Calculated properties

AlH(CH$_3$)$_2$I adsorbed on the Al/Sc termination of Al$_3$Sc(111) / RPBE//rev-vdW-DF2 (remark: the same calculation in rev-vdW-DF2 missed its lab check; some starts fell apart, so it may be short-lived) / ΔE$_{form}$ (ref. Al(s), CH$_4$(g), HI(g), H$_2$(g)) -0.32 eV
decomposition of adsorbed HCOOH to adsorbed HCO and adsorbed OH on the Ru(0001) surface / harmonic transition-state theory on r2SCAN+rVV10//rev-vdW-DF2 (remark: the same calculation in rev-vdW-DF2 missed its lab check on barriers) / lg(k$_{fwd}$/s⁻¹) at 200 °C 10.1 / lg(k$_{fwd}$/s⁻¹) at 300 °C 10.4 / lg(k$_{fwd}$/s⁻¹) at 400 °C 10.7 / lg(k$_{rev}$/s⁻¹) at 300 °C, site-normalised, unit coverages 4.7 / log10 of the reactive uptake coefficient per gas-surface collision at T = 300 °C 0.0
a free-standing (0001) film of 10 cation layers cut from wurtzite (P63mc) AlN, 2×2 cell, with 1 × (N³⁻ added on the positive face and N³⁻ taken off on the negative face) per 33 Å² cell / r2SCAN+rVV10 (remark: not checked against measurements) / CN_eff (cation layer 1 from the polarization's positive face) 3.7 / CN_eff (cation layer 2 from the polarization's positive face) 3.9 / CN_eff (cation layer 3 from the polarization's positive face) 4.0 / CN_eff (cation layer 4 from the polarization's positive face) 4.0 / CN_eff (cation layer 5 from the polarization's positive face) 4.0 / CN_eff (cation layer 6 from the polarization's positive face) 4.0
free pair of neutral lithium and nitrogen atoms, lowest state identified, spin-unrestricted SCF / scalar-relativistic LDA (remark: unlike r2SCAN's) / net number of unpaired electrons at 1.1 Å 0.00
NbReSi (P-62m), r2SCAN structure / r2SCAN meta-GGA / average carrier speed at the Fermi level 3.00 ×10⁵ m/s
interstitial hydrogen in amorphous InGaZnO$_4$, 168-atom supercell, sample 7, E$_F$ at the CBM, referenced to ½H$_2$ / DD-PBE0 (remark: a learned potential made the glass; not checked against measurements; includes a lasting rearrangement of the glass) / E$_{form}$ at the most stable site (OH beside 2 trapped e⁻, q = -1) -0.45 eV
As2 Ba1 Cu4 (R$\bar{3}$m), r²SCAN geometry / LAK + Boltzmann transport with a constant mean free path (remark: not checked against measurements) / orbital magnetoresistance with the field perpendicular to the current (three-axis average, field × mean free path = 100 T nm) 1.0 % / orbital magnetoresistance with the field perpendicular to the current (three-axis average, field × mean free path = 1000 T nm) 41 % / longitudinal orbital magnetoresistance Δρ/ρ at Bℓ = 100 T nm, averaged over three axes 0.41 % / longitudinal orbital magnetoresistance Δρ/ρ at Bℓ = 1000 T nm, averaged over three axes 13 %
calcium-substituted zincblende Al$_{0.67}$Sc$_{0.33}$N with a cation-site dopant fraction of 18.8% balanced by vacancies at 6.25% of the nitrogen positions, zero external stress, random alloy modelled by one Al$_{23}$Sc$_{16}$Ca$_9$N$_{45}$ SQS / HSE06 on r2SCAN+rVV10 geometries (remark: this method missed its lab check) / calculated energy band gap (counting any defect levels) 2.1 eV
Co (P63/mmc), free-standing 0.86 nm diameter [10-10] nanowire, 24 atoms per repeat / r2SCAN on rescaled PBEsol geometries (remark: a lower magnetic state may have been missed) / DOS at E$_F$ 0.793 states/(eV atom)
c-[CCHCHCHCH] adsorbed on Al$_3$Ta(110) with Al termination / r2SCAN+rVV10//rev-vdW-DF2 (remark: the same calculation in rev-vdW-DF2 missed its lab check) / formation energy w.r.t. CH$_4$(g) + H$_2$(g) 6.59 eV
H-terminated GaN(0001) apart from the reaction site, reaction Ga(CH3)3(g) + NH2* → NH(Ga(CH3)2)* + CH4(g) (exchange with a surface group; the two bonds swap partners) at a surface Ga atom, 75% H coverage of the top-layer atoms, H bonded to a neighbouring Ga, lateral cell area 1.05 nm² / rev-vdW-DF2//r2SCAN+rVV10 (remark: not checked against measurements; other bonds change too; the surface rearranged as it relaxed) / E$_a$ from the start of the path 2.18 eV / E$_{TS}$ − E(separated reactants) 0.46 eV / reverse barrier from the adsorbed products 1.35 eV
Al$_2$O$_3$ (amorphous, 7.2 surface OH per nm²), C atom (bonded to 2 H and 2 C; one of 2 alike) of intact adsorbed trimethyl(pyrrolidino)silane, 0.90 nm⁻² coverage / PBEsol ΔSCF on r2SCAN+rVV10 geometries (remark: not checked against measurements; one small patch, and a learned potential made the glass; the surface is metastable, as it has a lower form; a bond of the surface opens) / core-level C 1s binding-energy shift (relative to C bonded to 2 H and 2 C in gaseous SiMe3(NC4H8)) 0.13 eV
a shorted capacitor of tetragonal (P4mm) BaTiO3 (001) between SrO-ended SrIrO3(001) electrodes, 17 cation planes thick, ending in TiO2, cubic perovskite SrIrO3 strained to fit the film, abrupt single-domain model, planes counted from the interface that the polarization points away from / r2SCAN+rVV10 (remark: not checked against measurements) / out-of-plane component of the cation–anion relative polar displacement for cation layer 1 0.11 Å / out-of-plane component of the cation–anion relative polar displacement for cation layer 2 0.09 Å / out-of-plane component of the cation–anion relative polar displacement for cation layer 3 0.10 Å / out-of-plane component of the cation–anion relative polar displacement for cation layer 4 0.09 Å / out-of-plane component of the cation–anion relative polar displacement for cation layer 5 0.10 Å / out-of-plane component of the cation–anion relative polar displacement for cation layer 6 0.08 Å
4H-SiC, gold incorporated on the silicon sublattice, hexagonal Si site, spin moment 2 μB in charge state -1 and 1 μB in charge state -2 / HSE06 hybrid DFT / (-/2-) level relative to the valence band maximum 2.13 eV / (-/2-) level's depth below the conduction band minimum 1.01 eV
H$_2$ adsorbed on the Mo/N-terminated (001) surface of β-Mo$_2$N / detailed balance with unit sticking on r2SCAN+rVV10//rev-vdW-DF2 (remark: the same calculation in rev-vdW-DF2 missed its lab check on binding energies) / log10 of the rate constant for desorption in s⁻¹ at 200 °C 8.4 / log10 of the rate constant for desorption in s⁻¹ at 300 °C 9.5 / log10 of the rate constant for desorption in s⁻¹ at 400 °C 10.3
HF-adsorbed GaAs(110) (surface density 4.4 HF nm⁻², no preadsorbed species), in-plane supercell area: 1.35 nm2 / r2SCAN+rVV10 (remark: from a provisional projection) / ⟨ICOHP⟩ of H–As bonds, added H bound to 1 As -6.17 eV / average H–As ICOBI of added H atoms coordinated to 1 As 0.94